First-principles data

AM05 predicts that Mn2Se4Sn (P2/m, monoclinic) has an electronic DOS in a window of about ±0.2 eV centered on the Fermi energy of 0.162 states/eV per atom and a largest single-site spin moment (m_max) of 4.138 μ_B.
LAK predicts that CuMgNbNi (F-43m, cubic) (cell parameters taken from MgNbIrNi) has an electronic DOS in a window of about ±0.2 eV centered on the Fermi energy of 0.488 states/eV per atom, a mean Fermi speed of 2.793 10⁵ m/s and a largest single-site spin moment (m_max) of 0.036 μ_B.
PBEsol predicts that FeNiPt2 (P4/mmm, tetragonal) has an electronic DOS in a window of about ±0.2 eV centered on the Fermi energy of 0.889 states/eV per atom, a mean Fermi speed of 3.120 10⁵ m/s, a spin polarization ratio near the Fermi energy of -55.74 % and a largest single-site spin moment (m_max) of 3.145 μ_B.
r2SCAN+SOC predicts that LaY3Sb2Se2 (Pm) (-1.5% biaxial strain in the (100) plane) has an electronic DOS in a window of about ±0.2 eV centered on the Fermi energy of 0.398 states/eV per atom, an E_strained − E_unstrained of 4.114 meV per atom and an average in-plane normal stress (+ tensile, − compressive) of -1.574 GPa.
r2SCAN gives HfAu2Ga (P4/mmm) an electronic DOS in a window of about ±0.2 eV centered on the Fermi energy of 0.621 states/eV per atom, a mean Fermi speed of 5.398 10⁵ m/s, a polarization-averaged intraband plasma energy of 6.096 eV, a Drude plasma frequency for light polarized in the basal plane of 6.539 eV, an unscreened plasma frequency along c of 5.096 eV and a product of resistivity and electron mean free path, averaged over directions of 9.338 10⁻¹⁶ Ω m².
HSE06 predicts that As2SbZn (Cm, monoclinic) (cell parameters taken from SnSbAs2) (remark: doubtful: a control may not isolate what it is meant to, or may not be quite as described) has an electronic DOS in a window of about ±0.2 eV centered on the Fermi energy of 0.317 states/eV per atom and a mean Fermi speed of 6.842 10⁵ m/s.
LDA gives Cr7Ge (Pm-3, cubic) an electronic DOS in a window of about ±0.2 eV centered on the Fermi energy of 0.943 states/eV per atom.
optB86b-vdW gives PbSn (R-3m, rhombohedral) an electronic DOS in a window of about ±0.2 eV centered on the Fermi energy of 0.192 states/eV per atom.